First-principles data

4H-SiC (space group P63mc), sulfur incorporated on the carbon sublattice (S_C), 4H polytype, charge +1, spin 1/2, on the hexagonal site of C, about Cs symmetry, nucleus: C with 4 Si at 1.84 to 1.89 Å, 1.84 Å from the atom with the most spin | HSE06 | ¹³C hyperfine A-tensor eigenvalue closest to zero: 35.1 MHz | A(¹³C) principal value (second largest in magnitude): 35.5 MHz | largest-magnitude principal component of the carbon-13 HFC tensor: 37.7 MHz | core-polarization contribution to the ¹³C isotropic hyperfine coupling constant: 1.03 MHz
h-BN (space group P63/mmc), carbon-vacancy pair (C_B–Vac_N), at the measured lattice, charge +1, spin 1/2, about C2v symmetry, nucleus: C with 2 N at 1.32 Å, part of the defect and with the most spin | HSE06 | ¹³C hyperfine A-tensor eigenvalue closest to zero: 541 MHz | A(¹³C) principal value (second largest in magnitude): 556 MHz | largest-magnitude principal component of the carbon-13 HFC tensor: 711 MHz | core-polarization contribution to the ¹³C isotropic hyperfine coupling constant: -54.6 MHz
C (space group Fd-3m), As on C's site next to interstitial C, charge 0, spin 1/2, about Cs symmetry, nucleus: C with 4 C at 1.38 to 1.55 Å, 1.38 Å from the atom with the most spin | HSE06 (remark: its atoms moved far from the named sites) | ¹³C hyperfine A-tensor eigenvalue closest to zero: -21.9 MHz | A(¹³C) principal value (second largest in magnitude): -23.4 MHz | largest-magnitude principal component of the carbon-13 HFC tensor: -28.0 MHz | core-polarization contribution to the ¹³C isotropic hyperfine coupling constant: 2.81 MHz